According to r2SCAN+rVV10, the HCl adsorption complex on an isolated two-dimensional MoSe2 single layer (coverage 0.66 per nm², intact) has an E_def(surface) of 0.00 eV, an adsorbate deformation energy of 0.00 eV, a ΔE_int of the deformed adsorbate and slab of -0.17 eV, an E_ads,nl (nonlocal dispersion part of the adsorption energy) of -0.09 eV, an adsorption-induced change in zero-point energy of 0.02 eV and an ω_max of the adsorbate (harmonic) of 2795 cm-1.

According to r2SCAN+rVV10, CF3COOH on clean Mo(110) (coverage 0.89 per nm², intact) has an E_def(surface) of 0.22 eV, an adsorbate deformation energy of 3.54 eV, a ΔE_int of the deformed adsorbate and slab of -6.15 eV and an E_ads,nl (nonlocal dispersion part of the adsorption energy) of -0.44 eV.

At the r2SCAN+rVV10 level, N2/CoSi2(111), clean surface, Si-Co-Si trilayer termination (coverage 0.91 per nm², intact) shows an E_def(surface) of 0.47 eV, an adsorbate deformation energy of 0.03 eV, a ΔE_int of the deformed adsorbate and slab of -0.94 eV, an E_ads,nl (nonlocal dispersion part of the adsorption energy) of -0.14 eV, an adsorption-induced change in zero-point energy of 0.07 eV and an ω_max of the adsorbate (harmonic) of 2202 cm-1.

At the r2SCAN+rVV10 level, an otherwise bare RuAl(110) slab with adsorbed GaMe3 (coverage 1.00 per nm², intact) (remark: at best metastable, as a reacted form is lower in r2SCAN+rVV10) shows an E_def(surface) of 0.28 eV, an adsorbate deformation energy of 1.73 eV, a ΔE_int of the deformed adsorbate and slab of -3.80 eV and an E_ads,nl (nonlocal dispersion part of the adsorption energy) of -0.51 eV.

According to r2SCAN+rVV10, CoCp2 adsorbed on bare Ti(0001) (coverage 0.84 per nm², intact) (remark: partly dissociated, with a bond stretched by over 18%; may include a change of the slab's magnetic state; the slab's magnetism is unchecked; the slab's magnetism is probably much exaggerated) has an E_def(surface) of 0.83 eV, an adsorbate deformation energy of 6.66 eV, a ΔE_int of the deformed adsorbate and slab of -12.60 eV and an E_ads,nl (nonlocal dispersion part of the adsorption energy) of -0.88 eV.

At the r2SCAN+rVV10 level, tricarbonyl(1,3-cyclohexadiene)ruthenium adsorbed on diamond(100)-(2×1), with one H on each dimer atom (coverage 0.99 per nm², intact) shows an E_def(surface) of 0.00 eV, an adsorbate deformation energy of 0.00 eV, a ΔE_int of the deformed adsorbate and slab of -0.52 eV and an E_ads,nl (nonlocal dispersion part of the adsorption energy) of -0.44 eV.

At the r2SCAN+rVV10 level, Hf(NEt2)4 adsorbed on dried amorphous SiO2, with strained, exposed Si and 1.4 free OH per nm² (coverage 0.34 per nm², intact) (remark: one small patch, and a learned potential made the glass; the surface is metastable, as it has a lower form; at best metastable, as a reacted form is lower in r2SCAN+rVV10) shows an E_def(surface) of 1.83 eV, an adsorbate deformation energy of 1.57 eV, a ΔE_int of the deformed adsorbate and slab of -5.04 eV and an E_ads,nl (nonlocal dispersion part of the adsorption energy) of -0.90 eV.

At the r2SCAN+rVV10 level, TiI4 on clean Ru(0001) (coverage 0.99 per nm², intact) (remark: partly dissociated, with a bond stretched by over 18%; at best metastable, as a reacted form is lower in r2SCAN+rVV10) shows an E_def(surface) of 0.14 eV, an adsorbate deformation energy of 3.41 eV, a ΔE_int of the deformed adsorbate and slab of -9.38 eV, an E_ads,nl (nonlocal dispersion part of the adsorption energy) of -1.25 eV, an adsorption-induced change in zero-point energy of 0.00 eV and an ω_max of the adsorbate (harmonic) of 300 cm-1.

According to r2SCAN+rVV10, Zr(NEtMe)4 adsorbed on bare W(110) (coverage 0.67 per nm², intact) has an E_def(surface) of 0.50 eV, an adsorbate deformation energy of 1.70 eV, a ΔE_int of the deformed adsorbate and slab of -6.18 eV and an E_ads,nl (nonlocal dispersion part of the adsorption energy) of -1.64 eV.

At the r2SCAN+rVV10 level, GaCl3 on NH-covered TiN(111) (θ = 1 ML NH, next-layer N sites) (coverage 1.08 per nm², intact) (remark: an idealized termination) shows an E_def(surface) of 1.14 eV, an adsorbate deformation energy of 1.05 eV, a ΔE_int of the deformed adsorbate and slab of -3.99 eV, an E_ads,nl (nonlocal dispersion part of the adsorption energy) of -0.44 eV, an adsorption-induced change in zero-point energy of 0.03 eV and an ω_max of the adsorbate (harmonic) of 366 cm-1.

At the r2SCAN+rVV10 level, HfCp2Cl2 adsorbed on hydroxylated α-Al2O3(0001), with 15.3 bridging OH per nm² (coverage 0.73 per nm², intact) shows an E_def(surface) of 0.12 eV, an adsorbate deformation energy of 0.04 eV, a ΔE_int of the deformed adsorbate and slab of -1.15 eV and an E_ads,nl (nonlocal dispersion part of the adsorption energy) of -0.54 eV.

At the r2SCAN+rVV10 level, HfCp2Cl2 adsorbed on bare Co(0001) (coverage 1.19 per nm², intact) shows an E_def(surface) of 0.18 eV, an adsorbate deformation energy of 1.38 eV, a ΔE_int of the deformed adsorbate and slab of -3.16 eV and an E_ads,nl (nonlocal dispersion part of the adsorption energy) of -1.08 eV.

At the r2SCAN+rVV10 level, amorphous HfO2 with 6.7 F per nm², with adsorbed O3 (coverage 0.84 per nm², intact) (remark: the gap nearly closes, so it's sensitive to the cell and method; one small patch, and a learned potential made the glass; the surface is metastable, as it has a lower form) shows an E_def(surface) of 0.58 eV, an adsorbate deformation energy of 0.19 eV, a ΔE_int of the deformed adsorbate and slab of -1.79 eV, an E_ads,nl (nonlocal dispersion part of the adsorption energy) of -0.20 eV, an adsorption-induced change in zero-point energy of 0.05 eV and an ω_max of the adsorbate (harmonic) of 1078 cm-1.

According to r2SCAN+rVV10, Hf(NMe2)4 adsorbed on fluorinated monoclinic ZrO2(-111), with 18.0 F per nm² (coverage 0.75 per nm², intact) (remark: the surface is metastable, as it has a lower form; a bond of the surface opens) has an E_def(surface) of 1.99 eV, an adsorbate deformation energy of 2.17 eV, a ΔE_int of the deformed adsorbate and slab of -6.68 eV and an E_ads,nl (nonlocal dispersion part of the adsorption energy) of -0.97 eV.

At the r2SCAN+rVV10 level, ClF3 adsorbed on hydroxylated anatase TiO2(001), with 4.7 terminal OH per nm² (coverage 0.78 per nm², intact) (remark: partly dissociated, with a bond stretched by over 18%; the real surface's reconstruction is left out) shows an E_def(surface) of 2.00 eV, an adsorbate deformation energy of 1.71 eV, a ΔE_int of the deformed adsorbate and slab of -4.83 eV, an E_ads,nl (nonlocal dispersion part of the adsorption energy) of -0.33 eV, an adsorption-induced change in zero-point energy of 0.03 eV and an ω_max of the adsorbate (harmonic) of 627 cm-1.

At the r2SCAN+rVV10 level, SiCl4(ads) on surface-fluorinated wurtzite-structure ZnO(10-10) with 11.9 F per 100 Å² (coverage 0.75 per nm², intact) (remark: the surface is metastable, as it has a lower form; at best metastable, as a reacted form is lower in r2SCAN+rVV10) shows an E_def(surface) of 0.04 eV, an adsorbate deformation energy of 0.00 eV, a ΔE_int of the deformed adsorbate and slab of -0.58 eV, an E_ads,nl (nonlocal dispersion part of the adsorption energy) of -0.34 eV, an adsorption-induced change in zero-point energy of 0.01 eV and an ω_max of the adsorbate (harmonic) of 618 cm-1.

At the r2SCAN+rVV10 level, W(CO)6 on clean Ta(110) (coverage 0.81 per nm², intact) (remark: at best metastable, as a reacted form is lower in r2SCAN+rVV10) shows an E_def(surface) of 0.32 eV, an adsorbate deformation energy of 9.72 eV, a ΔE_int of the deformed adsorbate and slab of -18.75 eV and an E_ads,nl (nonlocal dispersion part of the adsorption energy) of -1.08 eV.

At the r2SCAN+rVV10 level, aniline adsorbed on bare MgO(100) (coverage 0.71 per nm², intact) shows an E_def(surface) of 0.07 eV, an adsorbate deformation energy of 0.02 eV, a ΔE_int of the deformed adsorbate and slab of -1.04 eV and an E_ads,nl (nonlocal dispersion part of the adsorption energy) of -0.39 eV.

According to r2SCAN+rVV10, GeCl4 adsorbed on bare NiAl(110) (coverage 1.08 per nm², intact) (remark: at best metastable, as a reacted form is lower in r2SCAN+rVV10) has an E_def(surface) of 0.00 eV, an adsorbate deformation energy of 0.00 eV, a ΔE_int of the deformed adsorbate and slab of -0.40 eV, an E_ads,nl (nonlocal dispersion part of the adsorption energy) of -0.30 eV, an adsorption-induced change in zero-point energy of 0.00 eV and an ω_max of the adsorbate (harmonic) of 450 cm-1.

According to r2SCAN+rVV10, VCl4 on clean Cu(111) (coverage 1.14 per nm², intact) has an E_def(surface) of 0.18 eV, an adsorbate deformation energy of 3.43 eV, a ΔE_int of the deformed adsorbate and slab of -6.12 eV, an E_ads,nl (nonlocal dispersion part of the adsorption energy) of -0.72 eV, an adsorption-induced change in zero-point energy of -0.01 eV and an ω_max of the adsorbate (harmonic) of 304 cm-1.

At the r2SCAN+rVV10 level, BuPO3H2 adsorbed on bare Cu2O(111) (coverage 0.81 per nm², intact) shows an E_def(surface) of 0.57 eV, an adsorbate deformation energy of 0.46 eV, a ΔE_int of the deformed adsorbate and slab of -3.51 eV and an E_ads,nl (nonlocal dispersion part of the adsorption energy) of -0.50 eV.

At the r2SCAN+rVV10 level, SF6 on clean Ir(111) (coverage 0.98 per nm², intact) (remark: at best metastable, as a reacted form is lower in r2SCAN+rVV10) shows an E_def(surface) of 0.00 eV, an adsorbate deformation energy of 0.00 eV, a ΔE_int of the deformed adsorbate and slab of -0.31 eV and an E_ads,nl (nonlocal dispersion part of the adsorption energy) of -0.26 eV.

At the r2SCAN+rVV10 level, InMe3 adsorbed on 4H-SiC(0001), with one OH on each top Si atom (coverage 1.02 per nm², intact) (remark: an idealized termination) shows an E_def(surface) of 0.11 eV, an adsorbate deformation energy of 0.09 eV, a ΔE_int of the deformed adsorbate and slab of -0.89 eV and an E_ads,nl (nonlocal dispersion part of the adsorption energy) of -0.37 eV.

At the r2SCAN+rVV10 level, Ta(NMe2)5 adsorbed on AlN(0001), with NH2 on three in four of the top Al atoms and NH3 on the rest (coverage 1.00 per nm², intact) (remark: the slab has an unscreened polarization field) shows an E_def(surface) of 0.00 eV, an adsorbate deformation energy of 0.06 eV, a ΔE_int of the deformed adsorbate and slab of -0.82 eV and an E_ads,nl (nonlocal dispersion part of the adsorption energy) of -0.68 eV.